Relaxed structures from a DFT study of Ti on Si's site at the C core of the 30° Shockley partial in SiC (F-43m)

They can include metastable forms and reference structures, such as a clean host or a free molecule. Learned potentials proposed many of the starting structures, and made any amorphous part.

The defect in the dipole's cell (C288Si287Ti, charge +2), relaxed in r2SCAN:
576
Lattice="16.4965 -15.1155 0.7512 15.6266 15.1155 -0.6638 0 0 12.3218" pbc="T T T"
C 9.606 7.229 -0.271
Si 20.337 5.354 -0.161
C 20.323 7.227 -0.17
Si 11.403 7.849 -0.19
Si 22.092 7.861 -0.226
C 11.42 9.75 -0.175
Si 13.277 2.825 -0.081
Si 18.615 2.835 -0.066
C 13.226 4.711 -0.138
C 18.575 4.715 -0.116
Si 15.004 5.338 -0.118
C 14.987 7.225 -0.133
Si 16.766 7.851 -0.129
C 16.769 9.736 -0.109
Si 13.219 10.367 -0.115
Si 18.546 10.361 -0.127
C 18.563 12.244 -0.079
Si 16.943 0.314 0.049
C 16.86 2.198 -0.042
C 13.261 12.264 -0.05
Si 15.067 12.896 -0.029
Si 15.27 -2.204 0.146
C 9.976 -0.365 0.13
C 15.185 -0.319 0.064
Si 11.67 0.3 0.055
C 13.507 -2.835 0.173
Si 9.99 -2.254 0.237
Si 20.643 -2.196 0.195
C 22.518 -5.327 0.318
C 24.324 -2.76 0.342
Si 8.254 -4.813 0.366
Si 24.312 -4.695 0.389
C 8.273 -2.994 0.363
C 6.465 -5.394 0.452
Si 4.701 -2.241 0.539
Si 26.157 -2.209 0.615
C 4.718 -0.35 0.639
Si 3.035 0.317 0.727
C 31.673 -0.322 0.832
C 26.325 -0.302 0.86
Si 29.928 0.322 0.876
C 3.199 2.21 0.883
Si 5.012 2.817 0.941
C 5.087 4.716 1.044
Si 26.557 2.913 1.112
Si 24.767 0.518 1.193
C 26.55 4.768 1.158
Si 6.893 5.334 1.175
Si 8.705 7.867 1.242
C 7.359 -0.498 1.26
C 8.807 2.139 1.289
C 24.782 2.311 1.26
C 10.531 4.706 1.331
Si 22.995 5.388 1.291
C 22.988 7.249 1.298
Si 10.577 2.814 1.399
Si 21.26 2.861 1.415
C 15.906 4.712 1.432
C 21.238 4.733 1.373
Si 12.318 5.335 1.384
Si 17.675 5.343 1.422
C 12.306 7.229 1.364
C 17.658 7.224 1.408
Si 14.093 7.851 1.403
Si 19.431 7.854 1.379
C 14.104 9.744 1.425
C 19.43 9.731 1.396
Si 15.892 10.368 1.441
C 14.187 2.195 1.483
C 19.521 2.206 1.481
Si 15.953 2.827 1.484
C 15.93 12.259 1.499
Si 17.719 12.893 1.488
C 12.531 -0.327 1.63
C 17.862 -0.316 1.603
C 23.21 -0.282 1.61
Si 8.999 0.259 1.592
Si 14.284 0.31 1.595
Si 19.61 0.326 1.581
C 14.398 -12.9 1.679
Si 16.186 -12.269 1.658
C 16.23 -10.38 1.722
Si 18.018 -9.753 1.733
Si 16.224 -4.717 1.742
C 16.181 -2.832 1.697
Si 12.613 -2.21 1.713
Si 17.948 -2.203 1.696
Si 12.701 -9.728 1.769
C 12.693 -7.854 1.793
C 18.033 -7.861 1.762
Si 14.47 -7.227 1.762
Si 19.821 -7.238 1.798
C 14.45 -5.345 1.754
C 19.816 -5.341 1.785
Si 10.891 -4.734 1.817
Si 21.602 -4.714 1.834
C 10.859 -2.856 1.786
C 21.578 -2.811 1.778
Si 7.356 -2.303 1.842
Si 23.364 -2.186 1.821
C 23.406 -7.871 1.909
Si 9.138 -7.244 1.894
C 9.127 -5.381 1.908
C 25.216 -5.33 1.966
Si 5.575 -4.764 2.006
C 5.587 -2.894 2.032
Si 27.022 -4.734 2.103
Si 5.761 0.261 2.093
C 27.053 -2.826 2.168
Si 28.876 -2.219 2.246
C 2.183 -0.327 2.266
Si 0.439 0.316 2.313
C 28.99 -0.317 2.391
C 5.856 2.12 2.448
Si 27.277 0.365 2.46
C 27.378 2.239 2.631
C 7.816 4.764 2.742
Si 25.668 5.389 2.724
Si 23.872 2.924 2.826
C 23.891 4.769 2.814
Si 9.617 5.332 2.84
C 9.617 7.241 2.81
Ti 7.776 2.729 2.862
C 13.223 4.707 2.943
Si 20.337 5.357 2.92
C 14.988 7.225 2.947
C 20.324 7.232 2.909
Si 11.408 7.859 2.89
Si 22.094 7.869 2.851
C 11.419 9.76 2.905
C 11.495 2.181 2.98
C 16.86 2.198 3.036
C 22.158 2.233 2.96
Si 13.273 2.818 3.001
Si 18.614 2.837 3.013
C 18.576 4.717 2.962
Si 15.003 5.337 2.964
Si 16.768 7.853 2.952
C 16.776 9.741 2.971
Si 13.217 10.372 2.965
Si 18.558 10.367 2.953
C 13.253 12.268 3.029
C 18.598 12.257 3
C 15.199 -0.321 3.14
C 20.522 -0.309 3.148
Si 11.591 0.298 3.145
Si 16.948 0.314 3.124
Si 22.237 0.37 3.091
Si 15.056 12.896 3.051
C 17.05 -12.905 3.189
Si 13.542 -12.253 3.238
Si 18.847 -12.276 3.197
Si 15.275 -2.205 3.224
C 9.8 -0.353 3.232
C 13.567 -10.372 3.295
C 18.901 -10.385 3.274
Si 20.698 -9.765 3.328
Si 15.352 -9.744 3.273
C 15.356 -7.859 3.298
Si 11.805 -7.233 3.346
Si 17.138 -7.233 3.299
C 11.788 -5.36 3.341
C 17.124 -5.344 3.29
Si 13.555 -4.722 3.296
Si 18.904 -4.72 3.309
C 13.516 -2.841 3.252
C 18.865 -2.829 3.259
Si 9.949 -2.226 3.32
Si 20.636 -2.2 3.281
C 10.033 -7.87 3.406
C 20.718 -7.866 3.353
Si 22.511 -7.244 3.43
C 22.517 -5.332 3.404
C 24.318 -2.767 3.43
C 6.457 -5.376 3.531
Si 8.219 -4.735 3.452
Si 24.311 -4.702 3.475
C 8.181 -2.82 3.453
Si 4.767 -2.248 3.62
Si 26.147 -2.209 3.701
C 4.941 -0.358 3.709
Si 3.142 0.3 3.797
C 26.295 -0.296 3.939
C 31.639 -0.322 3.911
Si 29.898 0.326 3.96
C 3.241 2.196 3.98
Si 5.049 2.806 4.029
C 5.101 4.708 4.12
Si 26.548 2.914 4.208
C 26.546 4.768 4.245
Si 6.904 5.328 4.265
Si 8.709 7.867 4.324
Si 24.751 0.52 4.363
C 24.771 2.314 4.353
C 10.524 4.689 4.414
Si 22.99 5.39 4.372
C 12.304 7.225 4.443
C 22.986 7.25 4.37
C 8.852 2.067 4.531
Si 10.587 2.784 4.503
Si 21.251 2.86 4.505
C 15.907 4.711 4.512
C 21.234 4.732 4.452
Si 12.314 5.329 4.465
Si 17.676 5.342 4.502
C 17.658 7.223 4.488
Si 14.093 7.85 4.483
Si 19.43 7.852 4.461
C 14.104 9.743 4.502
C 19.428 9.728 4.48
Si 15.893 10.369 4.519
C 14.191 2.195 4.562
C 19.512 2.206 4.56
Si 15.955 2.827 4.563
C 15.931 12.26 4.571
Si 17.722 12.894 4.559
Si 16.181 -12.267 4.741
C 12.539 -0.33 4.68
C 17.846 -0.318 4.681
C 23.183 -0.287 4.684
Si 14.288 0.309 4.657
Si 19.589 0.324 4.664
C 14.387 -12.899 4.761
C 16.226 -10.379 4.804
Si 18.016 -9.751 4.816
C 18.03 -7.861 4.843
Si 14.468 -7.228 4.845
C 14.448 -5.347 4.837
Si 16.221 -4.719 4.824
C 10.86 -2.863 4.843
C 16.176 -2.834 4.779
Si 12.613 -2.214 4.781
Si 17.941 -2.204 4.777
Si 12.698 -9.729 4.854
C 12.691 -7.855 4.876
Si 19.819 -7.239 4.88
C 19.813 -5.343 4.866
Si 10.891 -4.739 4.885
Si 21.598 -4.716 4.919
C 21.571 -2.814 4.861
Si 23.354 -2.184 4.91
Si 8.964 0.235 4.867
C 23.412 -7.876 5.004
Si 9.137 -7.248 4.954
C 9.127 -5.386 4.953
C 25.216 -5.331 5.049
Si 5.574 -4.769 5.098
C 5.58 -2.904 5.146
Si 7.341 -2.3 5.105
Si 27.02 -4.728 5.186
C 27.046 -2.816 5.254
Si 28.87 -2.215 5.328
C 2.193 -0.325 5.31
Si 0.444 0.317 5.367
Si 5.73 0.283 5.356
C 28.973 -0.314 5.477
Si 27.25 0.366 5.588
C 5.969 2.174 5.577
C 7.351 -0.496 5.688
C 27.37 2.24 5.72
C 7.812 4.665 5.845
Si 25.657 5.397 5.81
Si 7.824 2.744 5.897
Si 23.864 2.931 5.924
C 23.879 4.783 5.891
Si 9.61 5.316 5.924
C 9.608 7.227 5.889
Si 22.092 7.86 5.931
C 22.148 2.227 6.036
C 13.228 4.711 6.024
C 18.574 4.715 6.044
Si 15.006 5.339 6.044
Si 20.336 5.354 6.002
C 14.988 7.226 6.028
C 20.323 7.227 5.99
Si 11.404 7.852 5.968
Si 16.767 7.852 6.032
C 11.419 9.755 5.982
Si 13.218 10.37 6.043
Si 18.549 10.363 6.033
C 11.53 2.182 6.073
C 16.858 2.197 6.119
Si 13.289 2.824 6.088
Si 18.613 2.834 6.096
C 16.771 9.738 6.051
C 18.568 12.247 6.081
C 13.26 12.267 6.104
Si 15.065 12.897 6.128
C 15.182 -0.32 6.224
C 20.49 -0.307 6.213
Si 11.681 0.295 6.222
Si 16.938 0.312 6.207
Si 22.214 0.351 6.172
C 17.054 -12.905 6.264
Si 13.533 -12.255 6.324
Si 18.853 -12.276 6.278
C 13.505 -2.837 6.334
C 18.856 -2.832 6.338
Si 15.267 -2.205 6.306
C 9.995 -0.386 6.309
C 13.565 -10.373 6.377
C 18.904 -10.385 6.35
Si 20.702 -9.77 6.408
Si 15.349 -9.745 6.355
C 15.355 -7.86 6.379
C 20.72 -7.87 6.432
Si 11.8 -7.228 6.429
Si 17.136 -7.234 6.38
C 11.779 -5.352 6.424
C 17.122 -5.347 6.371
Si 13.549 -4.719 6.377
Si 18.9 -4.722 6.39
Si 9.998 -2.264 6.404
Si 20.624 -2.196 6.359
C 10.024 -7.853 6.487
Si 22.512 -7.244 6.516
C 22.516 -5.333 6.486
Si 8.255 -4.817 6.527
C 8.278 -2.999 6.525
C 24.316 -2.767 6.509
C 6.465 -5.395 6.611
Si 24.311 -4.697 6.557
Si 4.708 -2.235 6.702
Si 26.143 -2.183 6.798
C 4.737 -0.338 6.808
Si 3.049 0.318 6.89
C 31.667 -0.321 6.982
Si 29.921 0.324 7.034
C 26.281 -0.279 7.071
C 3.238 2.209 7.059
Si 5.064 2.819 7.119
C 5.099 4.712 7.209
Si 26.521 2.91 7.294
C 26.544 4.771 7.324
Si 6.906 5.313 7.347
C 7.371 -0.505 7.424
C 24.747 2.353 7.422
Si 8.708 7.864 7.404
C 8.794 2.139 7.509
C 10.528 4.699 7.494
C 21.236 4.732 7.534
Si 12.316 5.332 7.545
Si 22.99 5.398 7.454
C 12.304 7.226 7.523
C 22.985 7.256 7.455
Si 19.432 7.854 7.541
C 19.515 2.206 7.644
Si 10.576 2.805 7.561
Si 15.957 2.827 7.649
Si 21.259 2.857 7.584
C 15.907 4.712 7.594
Si 17.677 5.343 7.584
C 17.659 7.225 7.569
Si 14.092 7.851 7.563
C 14.103 9.744 7.583
C 19.431 9.731 7.557
Si 15.892 10.369 7.6
Si 17.72 12.894 7.647
C 23.086 -0.31 7.692
Si 19.591 0.323 7.741
Si 24.718 0.536 7.748
C 14.194 2.195 7.651
C 15.93 12.261 7.656
C 14.394 -12.9 7.837
Si 16.184 -12.269 7.819
C 12.538 -0.328 7.799
C 17.847 -0.319 7.764
Si 9.007 0.261 7.751
Si 14.289 0.31 7.76
C 16.228 -10.381 7.883
Si 18.018 -9.754 7.895
Si 12.693 -9.729 7.934
C 18.03 -7.863 7.923
Si 14.467 -7.228 7.924
C 14.447 -5.346 7.916
C 19.81 -5.347 7.945
Si 16.22 -4.719 7.903
C 16.175 -2.834 7.858
C 21.556 -2.823 7.938
Si 12.615 -2.211 7.878
Si 17.94 -2.205 7.857
C 12.691 -7.854 7.955
Si 19.818 -7.241 7.96
Si 10.892 -4.736 7.981
Si 21.594 -4.717 7.997
C 10.862 -2.86 7.954
Si 7.361 -2.306 8.004
Si 23.329 -2.17 7.966
C 23.415 -7.888 8.08
Si 9.137 -7.243 8.056
C 9.127 -5.381 8.07
C 25.219 -5.333 8.128
Si 5.577 -4.764 8.166
C 5.59 -2.894 8.194
Si 27.024 -4.731 8.264
C 27.061 -2.829 8.329
Si 5.797 0.271 8.268
Si 28.883 -2.218 8.405
C 2.185 -0.326 8.421
C 29.022 -0.32 8.549
Si 0.441 0.317 8.468
Si 27.302 0.336 8.635
C 5.987 2.152 8.654
C 27.375 2.23 8.792
C 7.812 4.663 8.926
Si 25.663 5.396 8.889
Si 7.816 2.742 8.954
Si 23.886 2.961 8.993
C 23.879 4.804 8.979
Si 9.607 5.315 9.005
C 9.607 7.226 8.97
Si 11.403 7.849 9.049
Si 22.095 7.871 9.013
C 11.488 2.181 9.144
C 22.166 2.229 9.12
C 13.221 4.707 9.105
C 18.577 4.717 9.125
Si 15.002 5.337 9.125
Si 20.34 5.357 9.081
C 14.987 7.225 9.108
C 20.325 7.232 9.071
Si 16.768 7.853 9.113
C 16.775 9.742 9.132
C 11.419 9.75 9.063
Si 13.216 10.368 9.125
Si 18.558 10.368 9.113
Si 22.22 0.342 9.236
C 16.864 2.198 9.202
Si 13.27 2.818 9.165
Si 18.618 2.836 9.177
C 13.257 12.264 9.188
C 18.597 12.258 9.16
Si 15.059 12.896 9.21
C 17.056 -12.904 9.345
C 15.202 -0.321 9.307
C 20.494 -0.309 9.308
Si 11.59 0.3 9.309
Si 16.95 0.314 9.291
Si 13.532 -12.257 9.398
Si 18.857 -12.275 9.358
C 18.903 -10.383 9.434
Si 15.349 -9.744 9.433
C 13.517 -2.84 9.416
C 18.857 -2.831 9.42
Si 15.276 -2.206 9.388
Si 20.627 -2.197 9.439
C 9.795 -0.345 9.395
C 13.566 -10.373 9.455
Si 20.701 -9.765 9.491
C 15.355 -7.859 9.459
C 20.72 -7.865 9.512
Si 11.806 -7.23 9.509
Si 17.136 -7.232 9.459
C 11.79 -5.358 9.505
C 17.122 -5.345 9.451
Si 13.556 -4.721 9.458
Si 18.901 -4.721 9.469
Si 9.947 -2.221 9.484
C 10.034 -7.863 9.569
Si 22.515 -7.244 9.591
C 22.521 -5.33 9.562
Si 8.22 -4.733 9.614
Si 24.316 -4.687 9.631
C 8.181 -2.819 9.616
C 24.33 -2.748 9.579
C 6.457 -5.375 9.693
Si 4.767 -2.245 9.779
Si 26.179 -2.194 9.871
C 4.942 -0.351 9.866
Si 3.141 0.302 9.955
C 31.654 -0.324 10.069
Si 29.918 0.322 10.119
Si 24.784 0.533 10.131
C 3.252 2.197 10.133
C 26.424 -0.316 10.17
Si 5.066 2.809 10.193
C 5.1 4.709 10.283
Si 26.546 2.916 10.368
C 26.554 4.776 10.405
Si 6.902 5.318 10.422
C 24.788 2.347 10.506
Si 22.992 5.399 10.536
C 22.986 7.258 10.538
Si 8.706 7.866 10.482
C 8.746 2.128 10.591
Si 10.552 2.794 10.646
C 10.517 4.691 10.577
C 21.238 4.734 10.615
Si 12.31 5.327 10.627
C 12.301 7.223 10.604
C 17.658 7.224 10.649
Si 14.091 7.849 10.644
Si 19.43 7.852 10.622
C 19.428 9.729 10.641
C 14.189 2.195 10.723
C 19.521 2.207 10.726
Si 15.955 2.827 10.725
Si 21.263 2.86 10.657
C 15.907 4.711 10.673
Si 17.676 5.342 10.663
C 14.103 9.742 10.664
Si 15.891 10.368 10.68
C 15.929 12.259 10.733
Si 17.719 12.894 10.719
C 12.538 -0.328 10.843
C 23.218 -0.268 10.807
Si 14.288 0.31 10.82
Si 19.6 0.326 10.827
C 14.392 -12.9 10.915
Si 16.18 -12.266 10.895
C 16.18 -2.832 10.942
Si 12.614 -2.212 10.944
Si 17.946 -2.203 10.94
C 17.855 -0.317 10.853
C 16.227 -10.378 10.961
Si 12.7 -9.726 11.013
Si 18.016 -9.748 10.973
C 12.695 -7.852 11.038
C 18.031 -7.858 11.001
Si 14.47 -7.226 11.006
Si 19.82 -7.235 11.038
C 14.45 -5.345 10.999
C 19.816 -5.339 11.024
Si 10.892 -4.736 11.046
Si 16.223 -4.718 10.985
C 10.86 -2.858 11.004
C 21.578 -2.807 11.014
Si 23.364 -2.154 11.047
Si 8.928 0.263 10.999
Si 9.138 -7.243 11.117
C 9.128 -5.381 11.116
Si 21.602 -4.708 11.073
C 23.413 -7.884 11.157
C 25.218 -5.331 11.207
Si 5.573 -4.769 11.259
Si 27.025 -4.739 11.346
C 5.576 -2.904 11.306
Si 7.337 -2.296 11.265
C 27.064 -2.84 11.417
Si 28.885 -2.217 11.491
C 2.19 -0.326 11.468
Si 0.443 0.316 11.527
Si 5.715 0.287 11.519
C 29.023 -0.319 11.649
Si 27.302 0.345 11.697
C 5.94 2.176 11.75
C 7.337 -0.488 11.846
C 27.39 2.231 11.872
Si 7.778 2.766 12.036
Si 23.894 2.93 12.043
C 7.801 4.678 12.004
Si 25.665 5.401 11.964
C 23.889 4.781 12.058
Si 9.603 5.319 12.086
C 11.507 2.186 12.218
C 22.171 2.24 12.199
Si 22.263 0.373 12.292
C 17.047 -12.904 12.417
Si 18.842 -12.274 12.426
C 20.538 -0.305 12.388
Si 13.543 -12.256 12.479
C 13.571 -10.373 12.536
C 18.9 -10.382 12.506
Si 15.353 -9.743 12.514
C 15.358 -7.858 12.54
Si 17.14 -7.231 12.541
C 17.127 -5.343 12.532
Si 13.551 -4.718 12.538
Si 18.907 -4.718 12.549
C 18.87 -2.826 12.5
Si 20.698 -9.765 12.565
C 10.027 -7.85 12.648
C 20.719 -7.864 12.59
Si 11.803 -7.225 12.588
C 11.781 -5.35 12.584
Si 22.511 -7.239 12.667
